First-principles data

We ran DFT (r2SCAN) on the VNbO5(102) surface in P4/nmm (terminated by O (out of VO3), with O, half a plane of O, Nb, VO3, O, VO2 (out of VO3) and Nb beneath) and found that its γ_surf is 0.5 J/m2.

We ran DFT (r2SCAN) on the (10-10) surface of Au2Ga2Sn in P63/mmc (ending in half a plane of Sn over AuGa) and found that its outward relaxation of surface Sn atoms relative to the slab center is -0.29 Å.

We ran DFT (r2SCAN) on the GaNa3F6(10-1) surface in P2_1/c (F-terminated, with F, F and Na beneath) and found that its γ_surf is 0.7 J/m2.

We ran r2SCAN+rVV10 on LaCa2N2 in R-3m and found that its single-layer thickness (outermost atoms, center to center) is 5.54 Å, its monolayer strain on release from the crystal is 0.0 %, its bulk interlayer spacing is 9.48 Å and its closest atomic contact between neighboring layers is 4.46 Å.

When Co on In's site in wolframite-type InVO4 in P2/c is calculated with hybrid DFT (HSE06) (remark: further charges may be stable), the transition level ε(3+/2+) measured from the VBM is 0.19 eV, the transition level ε(3+/2+) measured down from the CBM is 2.85 eV, the transition level ε(2+/+) measured from the VBM is 0.47 eV, the transition level ε(2+/+) measured down from the CBM is 2.56 eV, the transition level ε(+/0) measured from the VBM is 0.59 eV and the donor ionization energy (+/0) is 2.44 eV.

When an aluminum atom occupying a germanium lattice site in Ba2GeSb4S10 in P4_2/mbc is calculated with r2SCAN+rVV10 with HSE06 band edges, the acceptor ionization energy (0/-) is 0.03 eV and the transition level ε(0/-) measured down from the CBM is 1.83 eV.

When Al on B's site next to a vacancy of N in h-BN in P63/mmc is calculated with DFT (r2SCAN) (remark: Al_B–v_N(-1) has rearranged away from the named sites), the acceptor ionization energy (0/-) is 3.46 eV.

When C7H4AgNO2S2 in P2_1/c is calculated with r2SCAN+rVV10, the area-normalized exfoliation energy is 13.3 meV/Å², the exfoliation energy is 13 meV atom⁻¹, the monolayer ionization energy is 4.75 eV and the χ (monolayer) is 2.92 eV.

We ran DFT (r2SCAN) on the (010) surface of GaAl2P3 in Cc (ending in GaAlP2 over Al2P2, from the bulk band edges) and found that its IP is 5.8 eV.

We ran hybrid DFT (HSE06) on a carbon atom occupying an oxygen lattice site complexed with an oxygen vacancy in bixbyite In2O3 in Ia-3 (remark: C_O–v_O(+8) may not be converged; the host may rearrange around C_O–v_O(+8); shallow levels aren't counted) and found that its highest thermodynamically stable charge state is 8 e.

We ran r2SCAN+U on a neutral O vacancy in Sr2CrSbO6 in C2/m (site 4i at 0.25 0 0.2, O-rich) and found that its formation enthalpy is 4.5 eV.

We ran r2SCAN with HSE06 band edges on a tungsten atom occupying an antimony lattice site in SmSr2SbO6 in P2_1/c (remark: further charges may be stable) and found that its free-to-bound emission linewidth at 300 K (hole capture in charge state 0) is 0.70 eV.

We ran hybrid DFT (HSE06) on hydrogen at an interstitial site in Ga2ZnSiAs4 in I-42m and found that its transition level ε(+/-) measured from the VBM is 0.86 eV and its transition level ε(+/-) measured down from the CBM is 0.82 eV.

We ran DFT (r2SCAN) on a sulfur atom occupying a carbon lattice site complexed with a native carbon interstitial in 4H-SiC (remark: S_C–C_i(+2) is lower with its parts further apart) and found that its E_bind for (S_C–C_i) (q = +2) from S_C (q = +2) + C_i (q = 0) (energy cost of separating the pair) is -0.86 eV.

When a configurationally random alloy of Y2O2.812Se0.188 in Ia-3 is calculated with DFT (r2SCAN), the average nearest-neighbor distance d(Y–O) is 2.31 Å and the average nearest-neighbor distance d(Y–Se) is 2.64 Å.

When a small electron polaron in orthorhombic InLaO3 is calculated with DFT (r2SCAN) (remark: no self-trapped carrier was found), the polaron binding energy is 0.00 eV.